Simulation summary

According to r2SCAN molecular dynamics, the recoil ejection of Cl from the surface of reconstructed amorphous Si₃N₄ with NH₂ and NH, plus 3.4 HCl per nm² (kick along the outward normal to the Cl atom, which has no covalent bonds to the surface and lies 1.36 Å below the highest atom, 1.16 nm² cell at 0 K, one trajectory after a recoil of 5.67 eV) (remark: a learned potential made the glass) has a normal component of the Cl kinetic energy after 10.3 fs of 5.47 eV, a normal component of the Cl kinetic energy after 19.3 fs of 5.15 eV, a normal component of the Cl kinetic energy after 28.3 fs of 4.81 eV, a normal component of the Cl kinetic energy after 38.8 fs of 4.42 eV, a normal component of the Cl kinetic energy after 49.3 fs of 4.07 eV and a normal component of the Cl kinetic energy after 59.8 fs of 3.77 eV.
At the r2SCAN molecular dynamics level, the recoil ejection of Cl from the surface of initially bare Pt(111), then modified (added Cl: 1.2 per nm²) (kick along the outward normal to the Cl atom, which has 3 Cl-Pt bonds to the surface and is outermost, 0.80 nm² cell at 0 K, one trajectory after a recoil of 3.014 eV) shows a normal component of the Cl kinetic energy after 14.49 fs of 2.44 eV, a normal component of the Cl kinetic energy after 27.71 fs of 1.69 eV, a normal component of the Cl kinetic energy after 47.81 fs of 0.92 eV, a normal component of the Cl kinetic energy after 73.92 fs of 0.51 eV and a normal component of the Cl kinetic energy after 105.18 fs of 0.34 eV.